{"compound": "non-crystalline HfO2 with 6.7 surface OH groups per square nanometer", "system": "reaction HfCl4 → HfCl3* + Cl* at a full inhibitor layer of bis(dimethylamino)dimethylsilane (bound by SiMe2(NMe2)2 + H* → SiC4H12N* + C2H7N; 1.7 per nm²), 1.19 nm² supercell", "method": "HSE06-D3(BJ)//r²SCAN+rVV10", "remark": "not checked against measurements; includes a rearrangement of the surface; one patch of a glass that a learned potential made", "ΔETS (vs. separated reactants) [eV]": -1.47, "activation energy Ea referenced to the adsorbed state [eV]": 0.98, "inhibitor-induced shift in transition-state energy (inhibited minus uninhibited surface, each at its best site) [eV]": 0.90, "reaction energy to the adsorbed products, relative to the separated reactants [eV]": -1.58}
{"compound": "non-crystalline Al2O3 with 7.2 surface OH groups per square nanometer", "system": "reaction [C6H6N]* + WCl5 → Cl* + [C6H6N]WCl4 at a full inhibitor layer of aniline (bound by aniline + OH* → C6H6N* + H2O; 4.5 per nm²), 1.11 nm² supercell", "method": "optB88-vdW//r²SCAN+rVV10", "remark": "not checked against measurements; one patch of a glass that a learned potential made; the slab has a lower form; the top may be a constrained point on the way into the layer", "ΔETS (vs. separated reactants) [eV]": 1.91, "activation energy Ea referenced to the adsorbed state [eV]": 2.50}
{"compound": "bare Co(0001)", "system": "reaction Ru(tmm)(CO)3 → Ru(tmm)(CO)2* + CO* (Ru(tmm)(CO)3 = tricarbonyl(trimethylenemethane)ruthenium) at a full inhibitor layer of aniline (bound by aniline → C6H6N* + ½ H2; 2.0 per nm²), less one molecule per cell,, 1.47 nm² cell", "method": "rev-vdW-DF2//r²SCAN+rVV10", "remark": "not checked against measurements; from a constrained structure, not a true saddle", "ΔETS (vs. separated reactants) [eV]": -3.43, "inhibitor-induced shift in transition-state energy (inhibited minus uninhibited surface, each at its best site) [eV]": -1.02}
{"compound": "amorphous Si3N4 with 4.3 NH2 and 4.3 NH per nm²", "system": "reaction [C2H3O2]* + RuCpEt(CO)2 → [C2H3O2]Ru(C5H5)Et(CO)* + CO (RuCpEt(CO)2 = dicarbonyl(cyclopentadienyl)(ethyl)ruthenium) at a full inhibitor layer of acetic acid (bound by AcOH + NH2* → C2H3O2* + NH3; 4.3 per nm²), 1.16 nm² cell", "method": "optB88-vdW//r²SCAN+rVV10", "remark": "not checked against measurements; from a constrained structure, not a true saddle; its edge-sharing tetrahedra may be unusually reactive; one patch of a glass that a learned potential made; the slab has a lower form", "ΔETS (vs. separated reactants) [eV]": 1.14, "activation energy Ea referenced to the adsorbed state [eV]": 2.18}
{"compound": "non-crystalline SiO2 with 4.1 surface OH groups per square nanometer", "system": "reaction O-H* + ZrCl4 → O-ZrCl3* + HCl at a full inhibitor layer of (dimethylamino)trimethylsilane (bound by SiMe3(NMe2) + H* → SiC3H9* + C2H7N; 2.8 per nm²), 1.45 nm² supercell", "method": "rev-vdW-DF2//r²SCAN+rVV10", "remark": "not checked against measurements; one patch of a glass that a learned potential made; the slab has a lower form", "ΔETS (vs. separated reactants) [eV]": 0.85, "activation energy Ea referenced to the adsorbed state [eV]": 1.28, "inhibitor-induced shift in transition-state energy (inhibited minus uninhibited surface, each at its best site) [eV]": 1.31, "reaction energy to the adsorbed products, relative to the separated reactants [eV]": 0.67, "overall reaction energy, separated reactants to separated products [eV]": 0.39}
{"compound": "clean W(110)", "system": "reaction AlMe2(OiPr) → AlC4H10O* + CH3* (AlMe2(OiPr) = isopropoxodimethylaluminium) at a full inhibitor layer of bis(dimethylamino)dimethylsilane (bound by SiMe2(NMe2)2 → SiC4H12N* + C2H6N*; 1.3 per nm²), 1.48 nm² supercell", "method": "optB88-vdW//r²SCAN+rVV10", "remark": "not checked against measurements; from a constrained structure, not a true saddle; the top may be a constrained point on the way into the layer", "ΔETS (vs. separated reactants) [eV]": 0.12, "inhibitor-induced shift in transition-state energy (inhibited minus uninhibited surface, each at its best site) [eV]": 2.66}
{"compound": "Hf2Si2O5N2 in the amorphous state", "system": "reaction Si-O + HF → Si-F + H-O of one molecule with one Si-O bond, at one 1.64 Å bond picked for a low transition state and for a low product, with the attacked Si bonded to 3 O and 1 N, and the leaving O to 1 Si and 2 Hf at angles of 90° and 138° to the bond", "method": "rev-vdW-DF2 on r²SCAN+rVV10 geometries", "remark": "barely checked against measurements; a learned potential made the glass; other bonds change too; probably about 0.2 eV too low, to judge by coupled cluster on molecules; the search is unsure in glasses with a metal; the attacked bond doesn't fully break", "transition-state energy relative to the gas-phase molecule and pristine glass [eV]": -0.38, "reaction barrier measured from the molecule's most stable state beside the bond [eV]": 0.12}
{"compound": "a-SiO2 with OH:Si = 1:6 (Si36O75H6 cell)", "system": "reaction Si-O + H2O → Si-OH + H-O of one molecule with one Si-O bond, one representative site, d(Si–O) = 1.62 Å, ∠Si–O–Si = 131°, attacked Si bound to 4 O, leaving O to 2 Si", "method": "PBE0-D3(BJ) on r²SCAN+rVV10 geometries", "remark": "barely checked against measurements; the glass is a bond-switching model; probably about 0.2 eV too low, to judge by coupled cluster on molecules", "transition-state energy relative to the gas-phase molecule and pristine glass [eV]": 1.27, "reaction barrier measured from the molecule's most stable state beside the bond [eV]": 1.45}
{"compound": "clean Cu(111)", "system": "reaction Ru(tmm)(CO)3 → Ru(tmm)(CO)2* + CO* (Ru(tmm)(CO)3 = tricarbonyl(trimethylenemethane)ruthenium) at a full inhibitor layer of 1-hexyne (bound by BuCCH → C6H9* + ½ H2; 6.1 per nm²), less one molecule per cell,, 1.48 nm² supercell", "method": "optB88-vdW//r²SCAN+rVV10", "remark": "not checked against measurements; the inhibitors move aside, over an unknown barrier; the top may be a constrained point on the way into the layer", "ΔETS (vs. separated reactants) [eV]": 1.46, "inhibitor-induced shift in transition-state energy (inhibited minus uninhibited surface, each at its best site) [eV]": 1.50}
{"compound": "clean Mo(110)", "system": "reaction MoO2Cl2 → MoO2Cl2* (between the inhibitors) at a full inhibitor layer of ethanethiol (bound by EtSH → C2H5S* + ½ H2; 5.9 per nm²), less one molecule per cell,, 1.54 nm² supercell", "method": "rev-vdW-DF2//r²SCAN+rVV10", "remark": "not checked against measurements; the top may be a constrained point on the way into the layer", "ΔETS (vs. separated reactants) [eV]": -0.82}
{"compound": "clean Ru(0001)", "system": "reaction [C2H3O2]* + HfCl4 → Cl* + [C2H3O2]HfCl3* at a full inhibitor layer of acetic acid (bound by AcOH → C2H3O2* + ½ H2; 7.6 per nm²), 1.57 nm² supercell", "method": "rev-vdW-DF2//r²SCAN+rVV10", "remark": "not checked against measurements", "ΔETS (vs. separated reactants) [eV]": 1.30, "activation energy Ea referenced to the adsorbed state [eV]": 1.61}
{"compound": "silicon-rich hydrogenated amorphous silicon nitride (SiN:H) with 13% H (modelled as Si52N56H16)", "system": "reaction Si-N + HF → Si-F + H-N of one molecule with one Si-N bond, at one 1.75 Å bond picked for a low transition state, with the attacked Si bonded to 3 N and 1 Si, and the leaving N to 3 Si at angles of 113° and 116° to the bond", "method": "PBE0-D3(BJ) on r²SCAN+rVV10 geometries", "remark": "barely checked against measurements; the glass is a bond-switching model; probably about 0.2 eV too low, to judge by coupled cluster on molecules; the attacked bond doesn't fully break", "transition-state energy relative to the gas-phase molecule and pristine glass [eV]": -0.24, "reaction barrier measured from the molecule's most stable state beside the bond [eV]": 0.45}
{"compound": "Si2N2O in the amorphous state", "system": "reaction Si-O + H2 → Si-H + H-O of one molecule with one Si-O bond, representative scissile bond of 1.64 Å, attacked Si center bearing 1 O and 3 N, departing O 2-fold coordinated by Si with a bond angle of 157°", "method": "rev-vdW-DF2 on r²SCAN+rVV10 geometries", "remark": "barely checked against measurements; a learned potential made the glass; probably about 0.2 eV too low, to judge by coupled cluster on molecules", "transition-state energy relative to the gas-phase molecule and pristine glass [eV]": 2.86, "reaction barrier measured from the molecule's most stable state beside the bond [eV]": 2.76}
{"compound": "hydroxylated m-ZrO2(-111) surface (4.5 bridging OH/nm²)", "system": "reaction HfCp2Cl2 → Hf(C5H5)2Cl* + Cl* (HfCp2Cl2 = dichlorobis(cyclopentadienyl)hafnium), 1.33 nm² supercell", "method": "rev-vdW-DF2//r²SCAN+rVV10", "remark": "r2SCAN+rVV10 missed its lab check on barriers", "ΔETS (vs. separated reactants) [eV]": -1.16}
{"compound": "bare C54-TiSi2(001)", "system": "reaction MoCp2H2 → MoH2(C5H5)* + C5H5* (MoCp2H2 = bis(cyclopentadienyl)dihydridomolybdenum), 1.57 nm² cell", "method": "rev-vdW-DF2//r²SCAN+rVV10", "remark": "r2SCAN+rVV10 missed its lab check on barriers; a higher saddle may lie on the way; other bonds change too; the slab has a lower form", "ΔETS (vs. separated reactants) [eV]": -1.00}
{"compound": "GeSe2 in the amorphous state", "system": "reaction Se-Se + HF → Se-F + H-Se of one molecule with one Se-Se bond, averaged over 2 representative bonds", "method": "PBE0-D3(BJ) on r²SCAN+rVV10 geometries", "remark": "barely checked against measurements; a learned potential made the glass; probably about 0.2 eV too low, to judge by coupled cluster on molecules; many such bonds gave no path; at some sites the attacked bond doesn't fully break; at some sites a higher saddle may lie on the way", "transition-state energy relative to the gas-phase molecule and pristine glass [eV]": 2.15, "reaction barrier measured from the molecule's most stable state beside the bond [eV]": 2.47}
{"compound": "pristine TiN(100)", "system": "reaction RuO4 → RuO3* + O* at a full inhibitor layer of trimethoxy(propyl)silane (bound by Si(nPr)(OMe)3 → SiC5H13O2* + CH3O*; 1.7 per nm²), less one molecule per cell,, 1.78 nm² supercell", "method": "rev-vdW-DF2//r²SCAN+rVV10", "remark": "not checked against measurements; from a constrained structure, not a true saddle; its electronic state is in doubt", "ΔETS (vs. separated reactants) [eV]": -6.95, "inhibitor-induced shift in transition-state energy (inhibited minus uninhibited surface, each at its best site) [eV]": -1.33}
{"compound": "FSG (SiOF) with 7 at.% F (modeled as Si36F8O68)", "system": "reaction Si-F + H2O → Si-OH + HF of one molecule with one Si-F bond, for one representative 1.58 Å bond, attacked Si with Si–F 1.58 Å and Si–O 1.60, 1.60 and 1.63 Å, leaving F bonded to 1 Si", "method": "rev-vdW-DF2 on r²SCAN+rVV10 geometries", "remark": "barely checked against measurements; the glass is a bond-switching model; probably about 0.2 eV too low, to judge by coupled cluster on molecules", "transition-state energy relative to the gas-phase molecule and pristine glass [eV]": 0.86, "reaction barrier measured from the molecule's most stable state beside the bond [eV]": 1.27}
{"compound": "phosphosilicate glass (P/Si molar ratio 0.125, simulated as Si32P4O74)", "system": "reaction Si-O + NH3 → Si-NH2 + H-O of one molecule with one Si-O bond, one site selected for low TS energy, d(Si–O) = 1.65 Å, ∠Si–O–P = 153°, attacked Si with 4 O neighbors, leaving O with 1 P and 1 Si", "method": "r²SCAN on r²SCAN+rVV10 geometries", "remark": "barely checked against measurements; the glass is a bond-switching model; probably about 0.2 eV too low, to judge by coupled cluster on molecules; the highest of 2 saddles", "transition-state energy relative to the gas-phase molecule and pristine glass [eV]": 0.67, "reaction barrier measured from the molecule's most stable state beside the bond [eV]": 1.02}
{"compound": "a-MoO3 with 4.1 OH/nm² (Mo native oxide model)", "system": "reaction O-H* + MoO2Cl2 → O-MoO2Cl* + HCl at a full inhibitor layer of butylphosphonic acid (bound by BuPO3H2 + OH* → PC4H10O3* + H2O; 3.4 per nm²), less one molecule per cell,, 1.46 nm² supercell", "method": "ωB97M-V//r²SCAN+rVV10", "remark": "not checked against measurements; from a constrained structure, not a true saddle; one patch of a glass that a learned potential made; the products lie above the transition state; the reference layer relaxed to a lower form", "ΔETS (vs. separated reactants) [eV]": 0.02, "inhibitor-induced shift in transition-state energy (inhibited minus uninhibited surface, each at its best site) [eV]": -0.31}
{"compound": "w-CoO(0001) with a bridging OH density of 5.7 × 10¹⁴ cm⁻² (Co native oxide model)", "system": "reaction Ru(tmm)(CO)3 → C7H5O3Ru* + H* (by C-H scission, and then H2O leaves to the gas; Ru(tmm)(CO)3 = tricarbonyl(trimethylenemethane)ruthenium) at a full inhibitor layer of acetylacetone (enol) (bound by Hacac + OH* → C5H7O2* + H2O; 2.8 per nm²), 1.40 nm² supercell", "method": "HSE06-D3(BJ)//r²SCAN+rVV10", "remark": "not checked against measurements", "ΔETS (vs. separated reactants) [eV]": 1.63, "activation energy Ea referenced to the adsorbed state [eV]": 2.15, "inhibitor-induced shift in transition-state energy (inhibited minus uninhibited surface, each at its best site) [eV]": 1.36, "reaction energy to the adsorbed products, relative to the separated reactants [eV]": 1.57, "overall reaction energy, separated reactants to separated products [eV]": 2.78}
{"compound": "amorphous Ta2O5 with 4.7 OH per nm²", "system": "reaction O-H* + MoO2Cl2 → O-MoOCl2(OH)* at a full inhibitor layer of acetic acid (bound by AcOH + OH* → C2H3O2* + H2O; 3.9 per nm²), less one molecule per cell,, 1.27 nm² cell", "method": "r²SCAN+rVV10", "remark": "not checked against measurements; from a constrained structure, not a true saddle; one patch of a glass that a learned potential made; the slab has a lower form", "ΔETS (vs. separated reactants) [eV]": -0.26, "activation energy Ea referenced to the adsorbed state [eV]": 1.57, "inhibitor-induced shift in transition-state energy (inhibited minus uninhibited surface, each at its best site) [eV]": 1.39}